Computed values

Crystal & Space group & Case & Functional & Remark & Result \\
\hline
La atom dissolved interstitially in amorphous Ta4N5 & - & relaxed from the largest voids, mean over sites & PBEsol on r2SCAN geometries & not checked against measurements; a learned potential made the glass; the glass settled further at some sites & formation energy in the La-rich limit (bulk La reference) -1.48 eV \\
nickel monosilicide & #62 & S at a vacancy trap on the Si sublattice, S next to 6 Ni and 2 Si, including the vacancy's formation, S taken from H2S with release of H2, removed Si referred to the pure element & r²SCAN & not checked against measurements & E_sol (no ZPE) 1.31 eV; dissolution energy including zero-point vibrational energy 1.22 eV \\
titanium trialuminide & #139 & substitutional zinc impurity at the titanium site (ZnTi), rich limits set by the pure elements or spontaneous vacancies, ignoring other compounds & RPBE on r2SCAN geometries & not checked against measurements & Zn impurity formation energy in the Ti-rich limit, referenced to bulk Zn 2.25 eV; Zn impurity formation energy in the Al-rich limit, referenced to bulk Zn 0.70 eV \\
IrAl & #221 & Cl at a vacancy trap on the Al sublattice, Cl next to 8 Ir and 6 Al, including the vacancy's formation, Cl taken from HCl with release of H2, removed Al referred to the pure element & r²SCAN & not checked against measurements; the real crystal is probably full of vacancies, unlike this ideal one & E_sol (no ZPE) 6.90 eV; dissolution energy including zero-point vibrational energy 6.89 eV \\
silicon oxycarbide (amorphous, 9 at% C, 0 at% H, model formula Si42C10O64) & - & one Kr atom, at one cell's lowest site, centred 3.57 Å from the nearest atom of the undisturbed glass, closest contact Kr to O 3.57 Å & r2SCAN+rVV10 & not checked against measurements; the glass is a bond-switching model & E_sol (vs. free gas, < 0 if bound) -0.32 eV; solution-energy zero-point correction ΔE_ZPE 0.01 eV \\
wolfram & #229 & oxygen in an interstitial position (O_i), most stable site, O next to 4 W, O taken from H2O with release of H2 & RPBE on rescaled r2SCAN geometries & the same calculation in r2SCAN missed its lab check on heats of solution & E_sol (no ZPE) 3.57 eV; solution energy E_sol with r²SCAN ZPE 3.40 eV \\
titanium monosilicide & #62 & fluorine in an interstitial position (F_i), most stable site, F next to 4 Ti and 4 Si, F taken from F2 gas & r²SCAN & not checked against measurements & E_sol (no ZPE) -0.57 eV; dissolution energy including zero-point vibrational energy -0.53 eV \\
single Ru interstitial in silicon-rich amorphous SiN:H with 13% H content & - & charge -1, Fermi level at mid-gap, mean over cells' lowest sites & r²SCAN & not checked against measurements; the glass is a bond-switching model & formation energy in the Ru-rich limit (bulk Ru reference) 1.49 eV; solution energy with a gas-phase Ru atom as reference -4.78 eV \\
amorphous SiO2 of low density & - & one HCl molecule, at one cell's lowest site, centred 3.27 Å from the nearest atom of the undisturbed glass, closest contact H to O 2.00 Å & r2SCAN+rVV10 & not checked against measurements; the glass is a bond-switching model & E_sol (vs. free gas, < 0 if bound) -0.40 eV; solution-energy zero-point correction ΔE_ZPE 0.04 eV \\
zirconium & #194 & nitrogen in an interstitial position (N_i), most stable site, N next to 6 Zr, N taken from N2 gas & r²SCAN & this method missed its lab check on heats of solution & E_sol (no ZPE) -4.15 eV; dissolution energy including zero-point vibrational energy -4.14 eV \\
titanium disilicide & #70 & substitutional tin impurity at the titanium site (SnTi), rich limits set by the pure elements or spontaneous vacancies, ignoring other compounds & PBEsol on r2SCAN geometries & not checked against measurements & Sn impurity formation energy in the Ti-rich limit, referenced to bulk Sn 4.62 eV; Sn impurity formation energy in the Si-rich limit, referenced to bulk Sn 2.61 eV \\
scandium trialuminide & #221 & substitutional cobalt impurity at the scandium site (CoSc) & RPBE on r2SCAN geometries & not checked against measurements & heat of solution of cobalt (references: bulk Co and bulk Sc) 1.99 eV \\
molybdenum monocarbide & #187 & substitutional cobalt impurity at the molybdenum site (CoMo) & optB86b-vdW on r2SCAN geometries & not checked against measurements & heat of solution of cobalt (references: bulk Co and bulk Mo) 2.37 eV \\
titanium monocarbide & #225 & tungsten in an interstitial position (W_i) & RPBE on r2SCAN geometries & not checked against measurements; a lower, disordered structure isn't counted; it pushes an atom of Ti off its site & W defect formation energy (reference: elemental bulk W) 8.53 eV \\
niobium metal & #229 & substitutional tungsten impurity (WNb) & r²SCAN & not checked against measurements & W defect formation energy (reference: elemental bulk W) -0.04 eV \\
iridium & #225 & iodine in an interstitial position (I_i), most stable site, I next to 6 Ir, I taken from I2 gas & RPBE on rescaled r2SCAN geometries & not checked against measurements; the small cell strains the interstitial, raising its energy & E_sol (no ZPE) 12.20 eV; solution energy E_sol with r²SCAN ZPE 12.24 eV \\
an extra Mo atom in amorphous La2O3 & - & charge +2, Fermi level at mid-gap, mean over cells' lowest sites & PBEsol on r2SCAN geometries & not checked against measurements; a learned potential made the glass; charge or spin leaves the guest in some cells; the glass settled further in some cells; this method may prefer other sites & formation energy in the Mo-rich limit (bulk Mo reference) 1.94 eV; solution energy with a gas-phase Mo atom as reference -5.18 eV \\
CuAl2 & I4/mcm & I trapped at a vacancy of Al, I next to 4 Cu and 11 Al, including the vacancy's formation, I taken from HI with release of H2, removed Al referred to the pure element & RPBE on rescaled r2SCAN geometries & not checked against measurements & E_sol (no ZPE) 2.55 eV; solution energy E_sol with r²SCAN ZPE 2.56 eV \\
iridium dioxide & #136 & substitutional copper impurity at the oxygen site (CuO) & RPBE on r2SCAN geometries & not checked against measurements; a structure wasn't relaxed in its final electronic state & solution energy of Cu relative to bulk Cu and O2 4.32 eV \\
zirconium mononitride & #225 & substitutional platinum impurity at the nitrogen site (PtN), rich limits set by the pure elements or spontaneous vacancies, ignoring other compounds & r²SCAN & not checked against measurements & Pt impurity formation energy in the Zr-rich limit, referenced to bulk Pt 2.20 eV; Pt impurity formation energy in the N-rich limit, referenced to bulk Pt 4.41 eV \\
TiAlN2 & #141 & F at a vacancy trap on the Ti sublattice, F next to 2 Ti and 5 N and 1 Al, one Al atom moved from its own site to a site of Ti, including the vacancy's formation, F taken from F2 gas, removed Ti referred to the pure element & PBEsol on rescaled r2SCAN geometries & not checked against measurements & E_sol (no ZPE) 3.55 eV; solution energy E_sol with r²SCAN ZPE 3.59 eV \\
niobium diboride & #191 & cobalt in an interstitial position (Co_i) & optB86b-vdW on r2SCAN geometries & not checked against measurements; it pushes an atom of B off its site & Co defect formation energy (reference: elemental bulk Co) 4.38 eV \\
amorphous Si28B6P4O75 (BPSG, 3 B : 2 P : 14 Si) & - & one CH4 molecule, at one cell's lowest site, centred 2.91 Å from the nearest atom of the undisturbed glass, closest contact H to O 2.40 Å & r2SCAN+rVV10 & not checked against measurements; the glass is a bond-switching model & E_sol (vs. free gas, < 0 if bound) -0.29 eV; solution-energy zero-point correction ΔE_ZPE 0.04 eV \\
amorphous Al2O3 & - & one Ar atom, at one cell's lowest site, centred 2.37 Å from the nearest atom of the undisturbed glass, closest contact Ar to Al 2.71 Å & r2SCAN on r2SCAN+rVV10 geometries & not checked against measurements; a learned potential made the glass & E_sol (vs. free gas, < 0 if bound) 1.05 eV \\
hydrogenated amorphous silicon carbide (SiC:H) with 42% H (modelled as Si40C44H60) & - & one H2O molecule, at one cell's lowest site, centred 2.45 Å from the nearest atom of the undisturbed glass, closest contact H to H 1.74 Å & r2SCAN+rVV10 & not checked against measurements; the glass is a bond-switching model & E_sol (vs. free gas, < 0 if bound) -0.42 eV; solution-energy zero-point correction ΔE_ZPE 0.08 eV \\
hydrogenated amorphous silicon carbon nitride (SiCN:H) with 39 at.% H (model composition Si36N22C28H54) & - & one HF molecule, at one cell's lowest site, centred 1.76 Å from the nearest atom of the undisturbed glass, closest contact H to N 1.41 Å & PBE0-D3(BJ) on r2SCAN+rVV10 geometries & not checked against measurements; the glass is a bond-switching model; for the intact gas, which may also react with the glass & E_sol (vs. free gas, < 0 if bound) -0.67 eV \\
ruthenium monosilicide & #221 & oxygen in an interstitial position (O_i), most stable site, O next to 2 Si, O taken from H2O with release of H2 & r²SCAN & not checked against measurements & E_sol (no ZPE) 4.16 eV; dissolution energy including zero-point vibrational energy 3.93 eV \\
porous carbon-doped oxide (SiCOH) with a methyl-to-silicon ratio of 2:3 (Si27C18O45H54 supercell) & - & one CH4 molecule, at one cell's lowest site, centred 2.9 Å from the nearest atom of the undisturbed glass, closest contacts H to H 2.53 Å and H to H 2.56 Å & r2SCAN+rVV10 & not checked against measurements; the glass is a bond-switching model & E_sol (vs. free gas, < 0 if bound) -0.26 eV; solution-energy zero-point correction ΔE_ZPE 0.03 eV \\
rhodium monosilicide & #62 & N at a vacancy trap on the Si sublattice, N next to 2 Si and 3 Rh, including the vacancy's formation, N taken from N2 gas, removed Si referred to the pure element & r2SCAN+rVV10 on rescaled r2SCAN geometries & not checked against measurements & E_sol (no ZPE) 4.00 eV; solution energy E_sol with r²SCAN ZPE 3.99 eV \\
Si32P4O74 model of phosphosilicate glass with one phosphorus atom per eight silicon atoms & - & one HCl molecule, at one cell's lowest site, centred 2.68 Å from the nearest atom of the undisturbed glass, closest contact H to O 1.59 Å & PBE0-D3(BJ) on r2SCAN+rVV10 geometries & not checked against measurements; the glass is a bond-switching model; for the intact gas, which may also react with the glass & E_sol (vs. free gas, < 0 if bound) -0.34 eV \\
single Ca interstitial in a-C:H with 36% H content & - & charge 0, mean over cells' lowest sites & HSE06 on r2SCAN geometries & not checked against measurements; the glass is a bond-switching model; the glass settled further in some cells; charge or spin leaves the guest in some cells; an electronic state is unsure & solution energy with a gas-phase Ca atom as reference -0.77 eV \\
an extra Ru atom in hydrogenated amorphous carbon (a-C:H) with 36% H & - & charge 0, mean over cells' lowest sites & PBEsol on r2SCAN geometries & not checked against measurements; the glass is a bond-switching model; the glass settled further in some cells & formation energy in the Ru-rich limit (bulk Ru reference) 2.63 eV; solution energy with a gas-phase Ru atom as reference -5.14 eV \\